Calculated properties

Q: What does r²SCAN+rVV10 on rev-vdW-DF2 geometries give for an ordered monolayer of the phosphonic acid C6H7O3P (R-PO(OH)2 → RPO3* + H2, R = phenyl) on pristine (110) facet of Ta (4.35 molecules per nm², 2 per cell) (remark: not checked against measurements)?
A: The energy of reaction per attached molecule starting from the unfunctionalised substrate and the gas (negative if downhill) is -4.61 eV and the work function of the bare surface is 5.01 eV.

Task: estimate the ωB97M-V/SMD//B3LYP-D4 result for the Si-Si bond of SiF₂-Si on an edge of an H-terminated ten-atom silicon cluster (a (100) surface model), oxidized by H₂O₂ in the presence of HCl in water (3 further explicit waters, etchant at 1 mol/L, its parts already together, multistep oxidation) (remark: this method missed its lab check).
Answer: ΔG of the reactant complex vs. separated reactants (25 °C) 28.8 kJ/mol, Gibbs free energy change for forming the intermediate adduct from the separated reactants at 25 °C 59.9 kJ/mol, Gibbs energy of the second transition state relative to the separated reactants (2 Si-O bonds form, Si-Si breaks, O-O breaks and H transfer, 25 °C) 72.7 kJ/mol and product-complex free energy at 25 °C, referenced to the free reactants -501.2 kJ/mol

Task: estimate the HSE06 (relaxed in HSE06) result for incorporated water (one molecule, as H2O or two hydroxyls) in amorphous In-Ga-Zn-O with [In]:[Ga]:[Zn] = 1:2:1 (Fermi level at the conduction band minimum, against water vapour) (remark: a learned potential made the glass; not checked against measurements, and a related check on crystals missed; without dispersion).
Answer: site-to-site scatter (1σ) of the formation energy next to voids, q = 0, two hydroxyls 0.33 eV and standard deviation of the formation energy over sites neighboring voids, charge state 0, undissociated 0.23 eV

Task: estimate the DFT-HSE06 result for the Sr-C pair (Sr(Hf)–C(O)) in monoclinic hafnia in P2₁/c (in its lowest form at each charge) (remark: not checked against measurements).
Answer: algebraically smallest eigenvalue of P_ij, the elastic dipole tensor, in the -2 charge state with E_F at the valence-band edge (positive if the crystal expands) 20.4 eV, middle of the three eigenvalues of the elastic dipole P, charge state q = -2, Fermi level pinned at the VBM, P > 0 for expansion 23.0 eV and maximum eigenvalue of the elastic dipole tensor P_ij for q = -2 and E_F = E_VBM (positive = expansive) 32.8 eV

Q: What does r²SCAN-D4//ωB97X-D3(BJ) give for the gas-phase dissociative electron attachment e⁻ + Fe(CO)4(NCMe) → Fe(CO)3(NCMe)⁻ (rearranged) + CO (NCMe: acetonitrile) (remark: not checked against measurements; the double hybrid and the other functionals disagree)?
A: The thermodynamic energy threshold E_thr at 0 K is -0.60 eV.

Q: What does DFT-r2SCAN give for Zn₂SnO₄ (P₄₁₂₂):Si_Zn 6.25%, 1.5×10²¹ cm⁻³ (periodic array of neutral dopants, site beside 4 O, at the undoped r2SCAN lattice, site symmetry 2, no spin-orbit coupling) (remark: not checked against measurements; another form is close in energy, and other methods may prefer it)?
A: The Fermi-surface band velocity as a fraction of the undoped band's, corrected for folding by the dopant superlattice is 0.96, the spectral weight retained by the unfolded band at E_F is 93 %, the Si band character at E_F is 1.1 % and the host band weight on the substitution site before doping (at the Fermi surface) is 1.7 %.

Task: estimate the RPBE on rescaled r²SCAN geometries result for (111) cleavage through a layer of substitutional Cd on Ir sites in cubic iridium in Fm3̄m (3.91 Cd per nm² or 1 per 4 primitive cells of the plane, neutral cell, cut between atomic planes 2.22 Å apart) (remark: not checked against measurements).
Answer: change in rigid work of separation per Cd atom relative to the pure crystal -0.78 eV, ideal cleavage strength (rigid separation, estimated at the opening where the r2SCAN stress peaks) 32.2 GPa and relative change in cohesive strength vs. the pure crystal (estimated at the r2SCAN peak-stress separation) -13.8 %

Task: estimate the PBEsol ΔSCF on r²SCAN+rVV10 geometries result for a Pt atom (in C8H13Pt; bonded to 7 C) of the adsorbed product of the step Pt(MeCp)Me3 → Pt(MeCp)Me2* + Me* on bare Rh(111) (coverage 1.01 per nm²) (remark: not checked against measurements; the product may have lower forms; a charge-transfer final state, so the main line may lie higher; about the mean of a spin-split line; less sure for a transition metal in a compound).
Answer: core-level Pt 4f7/2 binding-energy shift (relative to Pt bonded to 8 C in gaseous Pt(MeCp)Me3, after adding the adsorbate-free surface's work function) -2.02 eV

Task: estimate the r²SCAN with semicore states result for an O atom (bonded to 4 Zn at 1.93 to 2.07 Å) in a-GaZnO (Ga:Zn = 1:2) (defect-free, quenched sample 4) (remark: such values missed their lab check; a learned potential made the glass).
Answer: ¹⁷O NMR quadrupolar coupling parameter C_Q -1.62 MHz

Q: What does PBEsol ΔSCF on r²SCAN+rVV10 geometries give for a Cl atom (bonded to In of the surface) of the adsorbed product of the step TiCl4 → TiCl3* + Cl* on clean (110) surface of InAs (coverage 0.64 per nm²) (remark: its lab check passed, but had no case like this; the product may have lower forms)?
A: The Cl 2p3/2 binding energy (referenced to the vacuum level of the adsorbate-free surface, calibrated to one measured line) is 202.40 eV.

Task: estimate the transition-state theory on HSE06-D3(BJ)//r²SCAN+rVV10 with a CCSD(T) cluster correction result for the reaction O-AlMe2* + H2O2 → O-AlMe(OOH)* + CH4 (co-reactant's ligand exchange; following O-H* + AlMe3 → O-AlMe2* + CH4; the grafted Al is bonded to one O and one OH of the surface) on α-cristobalite SiO₂(101) surface with 4.9 single silanol groups/nm² (1.63 nm² cell) (remark: r2SCAN+rVV10 missed its lab check on barriers).
Answer: log10 of the rate constant (s⁻¹) for reaction from the adsorbed state at 300 °C 4.4 and log10 of the rate constant (s⁻¹) for reaction from the adsorbed state at 400 °C 5.6

Task: estimate the rev-vdW-DF2 result for the reaction HfNF3* → HfF3* + N* on Hf/N-terminated HfN(100) (remark: the saddle has no imaginary mode on a rigid slab).
Answer: stretched Hf-N bond length in the TS geometry (bond breaking) 3.00 Å, Q_ads^TS (Bader, net) -1.67 e and ZPE difference between transition state and initial state -0.04 eV

Q: What does HSE06 (relaxed in HSE06) give for O-site F in amorphous Ga-Zn mixed oxide ([Ga]:[Zn] = 1:1) (mean over sites) (remark: a learned potential made the glass; not checked against measurements)?
A: The O-vacancy filling reaction energy vs. ½F₂ (q_empty = 0, q_filled = +1, E_F at CBM, favorable below zero) is -3.80 eV and the O-vacancy filling reaction energy vs. ½F₂ (q_empty = +2, q_filled = +1, E_F at CBM, favorable below zero) is -5.11 eV.

Q: What does RPBE + harmonic transition-state theory on rescaled r²SCAN geometries and vibrations give for S hopping between interstitial positions in trigonal Ni₂Al₃ in P3̄m1 (at rest S takes a site of Ni and pushes that atom out, in the slowest direction, along [001]) (remark: not checked against measurements; the lowest interstitial has a host atom off its site, which may take a high barrier to reach; in the undisturbed crystal it would dissolve less, bind to vacancies more strongly and perhaps move faster; one saddle of the network is mostly a move of host atoms, with an assumed prefactor; reaching this path from the most stable site may cost more)?
A: The log10 of the diffusion coefficient in m²/s at 100 °C is -39.3, the log10 of the diffusion coefficient in m²/s at 400 °C is -24.4, the log10 of the diffusion coefficient in m²/s at 800 °C is -17.6, the effective activation energy of diffusivity, −k_B d(ln D)/d(1/T), at 400 °C is 2.46 eV and the log10 of the diffusion pre-exponential factor D_0 (m²/s) at 400 °C is -6.1.

Task: estimate the ωB97X-D3(BJ) result for the gas-phase ligand-exchange reaction ReCl₅ + BH₃ → ReHCl₄ + BH₂Cl.
Answer: molar reaction entropy Δ_rS at T = 298 K and p = 1 bar 32.7 J/(mol K) and zero-point energy correction to the reaction enthalpy 3.6 kJ/mol

Task: estimate the PBE0-D3(BJ)/SMD//B3LYP-D4 result for the aqueous cleavage of the Si-O bond of Si(OH)-O at a corner of the cube Si8O12, whose other corners bear H (a cluster model of SiO2) by acid hydrolysis with H3O⁺ (3 further explicit waters, etchant at 1 mol/L, associative path) (remark: this method missed its lab check; in ωB97M-V/SMD it lies below a neighboring minimum, so is no barrier from that side; probably too high, as the hydronium must stay beside the bond).
Answer: ΔG(separated reactants → TS2) at 25 °C with 2 H transfers in TS2 96.6 kJ/mol

Q: What does HSE06-D3(BJ)//r²SCAN+rVV10 with a ωB97M-V cluster correction give for the etch step H(g) → H (on the site's own Si), with none of the surface's bonds parted (the first reaction of H• near the Si-Si chain bond of (*Si)(*SiF)2SiF) on (110) surface of silicon with every outermost atom terminated by a single fluorine atom (1.25 nm² cell) (remark: not checked against measurements)?
A: The reaction energy ΔE_r (product relative to isolated reactants) is -0.42 eV.

Q: What does LAK with a full core hole on r²SCAN geometries give for an O atom (of a hydroxyl; neighbours Zn at 2.00 Å (which has 5 O), Zn at 2.05 Å (4 O), In at 2.21 Å (5 O); H at 1.001 Å; 1.0 Å from the defect) at interstitial H (charge +1; as a hydroxyl; nearest metals Zn at 2.4 Å, Zn at 2.4 Å, In at 2.5 Å, Ga at 2.6 Å and Ga at 2.9 Å) in amorphous InGaZnO₄ quenched at 3 K/ps (1 eV broadening, energy scale calibrated to ZnO's measured peak) (remark: not checked against measurements; a learned potential made the glass; includes a lasting rearrangement of the glass)?
A: The O K-edge XANES peak height (absolute cross section, peak 1 of 2) is 1.73 Mb and the oxygen K-edge photoabsorption cross section at peak 2 of 2 is 0.37 Mb.

Task: estimate the RPBE ΔSCF on r²SCAN+rVV10 geometries result for a surface Ti atom (bonded to 7 Si, and to N and Ti of the adsorbate; 0.2 Å above the adsorbate-free surface's top heavy atom) beside reacted Ti(NEtMe)4 (split into C9H24N3Ti (on Si and Ti) and C3H8N (on Ti)) on bare C54-TiSi2(001) (coverage 0.64 per nm²) (remark: its lab check passed, but had no case like this; the thin slab distorts; the surface is metastable, as it has a lower form; other products may be lower).
Answer: Ti 2p3/2 binding energy shift relative to the substrate peak 0.79 eV

Task: estimate the harmonic transition-state theory on optB88-vdW//rev-vdW-DF2 result for the reaction Mo(C6H6)2* + O* → Mo(cyclo[CCHCHCHCHCH])(C6H6)* + OH* on Mo(110) (remark: the same calculation in rev-vdW-DF2 missed its lab check on barriers; an adsorbate's ring lies on the surface, and has nearly left its metal).
Answer: 300 °C reverse rate constant per site at unit coverages, log10(k/s⁻¹) -19.1

Q: What does DFT-r2SCAN give for the 19 O atoms (those within 4 Å of the defect) at an O vacancy with one H 2.9 Å away (charge -1; as H on metal; the missing O was bonded to 2 In, 1 Ga and 1 Zn; the metals nearest to the vacant site are In at 1.4 Å, Ga at 1.7 Å, In at 2.5 Å, Zn at 2.5 Å and In at 3.6 Å) in amorphous oxide with a metal composition of In:Ga:Zn = 3:1:1 (remark: not checked against measurements; a learned potential made the glass; metals trap two of the electrons, and in HSE06 such forms are almost never as stable as charge +1; without the cell's charged background, about 0.2 eV higher per unit of positive charge)?
A: The average initial-state O 1s core-level binding energy shift relative to the same atoms in the defect-free structure is -0.02 eV.

Task: estimate the rev-vdW-DF2//r²SCAN+rVV10 result for the etch step *TiF + *O + HF(g) + H2O(g) → *TiF-F + *O-H + H2O(g) (HF splitting its H-F bond over TiF and O, with H2O as the proton's relay) on fluorinated rutile TiO2(110), with 5.2 terminal F and 5.2 bridging F per nm² (1.15 nm² cell) (remark: not checked against measurements; a higher saddle may lie on the way; sensitive to the slab's thickness; the product is barely a minimum; the saddle covers only a later part of the step; the saddle covers only part of the step; the surface is metastable, as it has a lower form).
Answer: reverse reaction barrier with the products still adsorbed 0.01 eV

Task: estimate the DD-RSH-CAM result for a Cr interstitial in cubic InAl₃As₄ in P4̄3m (an ordered alloy) (remark: a lower state may be missing; a charge may not be stable; this method missed its lab check).
Answer: upper limit of the stable charge-state range 2 e

Q: What does DFT-HSE06 give for the vacancy-C pair (V(N)–C(N)) in c-boron nitride (charge -1, spin 1/2, about Cs symmetry, nucleus: B with 4 N at 1.54 to 1.57 Å, 5.16 Å from the atom with the most spin, mean of 2 alike) (remark: in a test radical the isotropic part was over 25% off the all-electron value)?
A: The isotropic hyperfine parameter a for ¹¹B is 8.22 MHz and the dipolar hyperfine coupling T of ¹¹B (A∥ = a_iso + 2T) is 1.07 MHz.